Computed values

cubic ordered Mg₀.₂₅Cd₀.₇₅Se (space group P-43m) was studied in phonons at Γ and the response to a field (r²SCAN+rVV10), where its static dielectric constant used in AMSET equals 8.8 and its effective polar phonon energy equals 26 meV. rhombohedral SrBiO₃ (space group R3) was studied in phonons at Γ and the response to a field (r²SCAN), where its static dielectric constant used in AMSET equals 22.1 and its effective polar phonon energy equals 50 meV. Within phonons at Γ and the response to a field (r²SCAN+rVV10), tetragonal ordered CdSe₀.₂S₀.₈ (space group I-4) (temperature: 600, bands: hse06, carriers: holes, doping: 19) is found to have a static dielectric constant used in AMSET of 9.1 and an effective polar phonon energy of 34 meV. monoclinic HgZn₂Se₃ (space group Cc) was studied in phonons at Γ and the response to a field (r²SCAN), where its static dielectric constant used in AMSET equals 13.3 and its effective polar phonon energy equals 19 meV. monoclinic BiSb₃Te₆ (space group Pm) was studied in phonons at Γ and the response to a field (r²SCAN+rVV10), where its static dielectric constant used in AMSET equals 118.9 and its effective polar phonon energy equals 17 meV. Within phonons at Γ and the response to a field (r²SCAN), antifluorite Mg2Ge (space group Fm-3m) is found to have a static dielectric constant used in AMSET of 19.6 and an effective polar phonon energy of 33 meV. Within phonons at Γ and the response to a field (r²SCAN), In4Sb2S9 (space group P-3c1) is found to have a static dielectric constant used in AMSET of 38.1 and an effective polar phonon energy of 30 meV. Within phonons at Γ and the response to a field (r²SCAN+rVV10), NaSbI4 (space group P2/c) (temperature: 600, bands: hse06, carriers: holes, doping: 19) is found to have a static dielectric constant used in AMSET of 12.8 and an effective polar phonon energy of 18 meV. monoclinic Sr₂Ti₃O₈ (space group C2/m) was studied in phonons at Γ and the response to a field (r²SCAN+U), where its static dielectric constant used in AMSET equals 45.5 and its effective polar phonon energy equals 69 meV. 1T-ZrS₂ (temperature: 600, bands: hse06, carriers: holes, doping: 19) was studied in phonons at Γ and the response to a field (r²SCAN+rVV10), where its static dielectric constant used in AMSET equals 30.0 and its effective polar phonon energy equals 43 meV. CsCd4P3 (space group P4/mmm) was studied in phonons at Γ and the response to a field (r²SCAN+rVV10), where its static dielectric constant used in AMSET equals 21.0 and its effective polar phonon energy equals 23 meV. Within phonons at Γ and the response to a field (r²SCAN+rVV10), In2AsP (space group I-42d) (temperature: 600, carriers: holes, doping: 19) is found to have a static dielectric constant used in AMSET of 13.9 and an effective polar phonon energy of 35 meV. monoclinic CuGa₃As₂Te₂ (space group C2) (temperature: 600, bands: hse06, carriers: electrons, doping: 19) was studied in phonons at Γ and the response to a field (r²SCAN), where its static dielectric constant used in AMSET equals 15.3 and its effective polar phonon energy equals 25 meV. orthorhombic Ag₂ZnIn₂S₅ (space group C222₁) (temperature: 900, bands: hse06, carriers: holes, doping: 19) was studied in phonons at Γ and the response to a field (r²SCAN), where its static dielectric constant used in AMSET equals 9.5 and its effective polar phonon energy equals 35 meV. Within phonons at Γ and the response to a field (r²SCAN+rVV10), tetragonal ordered ZnSe₀.₇₅S₀.₂₅ (space group I-42m) (temperature: 900, bands: hse06, carriers: electrons, doping: 19) is found to have a static dielectric constant used in AMSET of 9.1 and an effective polar phonon energy of 34 meV. Within phonons at Γ and the response to a field (r²SCAN), Ag2BeSnS4 (space group I-42m) is found to have a static dielectric constant used in AMSET of 9.5 and an effective polar phonon energy of 35 meV. trigonal Cu₂InAlO₄ (space group P-3m1) was studied in phonons at Γ and the response to a field (r²SCAN), where its static dielectric constant used in AMSET equals 9.2 and its effective polar phonon energy equals 73 meV. Within phonons at Γ and the response to a field (r²SCAN+rVV10), trigonal MoSeS (space group P-3m1) is found to have a static dielectric constant used in AMSET of 12.6 and an effective polar phonon energy of 36 meV. Within phonons at Γ and the response to a field (r²SCAN+rVV10), KCuSe (space group P63/mmc) is found to have a static dielectric constant used in AMSET of 9.1 and an effective polar phonon energy of 23 meV. Mg4ZnSe5 (space group Cmc21) (temperature: 900, bands: hse06, carriers: holes, doping: 19) was studied in phonons at Γ and the response to a field (r²SCAN+rVV10), where its static dielectric constant used in AMSET equals 7.1 and its effective polar phonon energy equals 39 meV. Within phonons at Γ and the response to a field (r²SCAN), tetragonal MgBeGe₂P₄ (space group I-4) is found to have a static dielectric constant used in AMSET of 11.0 and an effective polar phonon energy of 50 meV. monoclinic Na₂Sr₃P₄ (space group P2₁/c) was studied in phonons at Γ and the response to a field (r²SCAN+rVV10), where its static dielectric constant used in AMSET equals 13.7 and its effective polar phonon energy equals 25 meV. Within phonons at Γ and the response to a field (r²SCAN+rVV10), tetragonal AgZn₂AlSe₄ (space group I-42m) is found to have a static dielectric constant used in AMSET of 9.0 and an effective polar phonon energy of 31 meV. cubic ReTeSe (space group F-43m) was studied in phonons at Γ and the response to a field (r²SCAN+rVV10), where its static dielectric constant used in AMSET equals 17.2 and its effective polar phonon energy equals 23 meV. BeSnSb2 (space group I-42d) was studied in phonons at Γ and the response to a field (r²SCAN+rVV10), where its static dielectric constant used in AMSET equals 15.0 and its effective polar phonon energy equals 17 meV. Within phonons at Γ and the response to a field (r²SCAN+U), monoclinic Ba₄Cu₂O₇ (space group C2/m) (temperature: 900, bands: hse06, carriers: electrons, doping: 19) is found to have a static dielectric constant used in AMSET of 15.8 and an effective polar phonon energy of 29 meV. Within phonons at Γ and the response to a field (r²SCAN+rVV10), orthorhombic Sc₂TeSe₂ (space group Immm) is found to have a static dielectric constant used in AMSET of 20.7 and an effective polar phonon energy of 33 meV. Within phonons at Γ and the response to a field (r²SCAN+rVV10), TlLaF4 (space group Pnma) (temperature: 900, bands: hse06, carriers: electrons, doping: 19) is found to have a static dielectric constant used in AMSET of 14.9 and an effective polar phonon energy of 35 meV. rhombohedral Y₃InS₆ (space group R3) was studied in phonons at Γ and the response to a field (r²SCAN), where its static dielectric constant used in AMSET equals 16.6 and its effective polar phonon energy equals 38 meV. Within phonons at Γ and the response to a field (r²SCAN), orthorhombic CaYO(BO₃) (space group Pnma) is found to have a static dielectric constant used in AMSET of 10.1 and an effective polar phonon energy of 63 meV. tetragonal ordered ZnTe₀.₂Se₀.₈ (space group I-4m2) was studied in phonons at Γ and the response to a field (r²SCAN), where its static dielectric constant used in AMSET equals 9.8 and its effective polar phonon energy equals 30 meV. Within phonons at Γ and the response to a field (r²SCAN), tetradymite-type Sb₂Te₂S (temperature: 600, bands: hse06, carriers: electrons, doping: 19) is found to have a static dielectric constant used in AMSET of 106.0 and an effective polar phonon energy of 23 meV.